DFT results

formula  symmetry  theory  result
Nb2MoPt  Fm-3m  DFT-PBEsol  elastic stiffness coefficient c44 93.77 GPa; unscreened plasma energy averaged over polarisation directions 5.653 eV; direction-averaged resistivity scaling figure of merit (ρ0λ) 6.441 10⁻¹⁶ Ω m²; Hill-averaged Poisson ratio 0.403
NaLaHfO4  P4/nmm  hybrid DFT (HSE06)  calculated band-gap energy 4.9 eV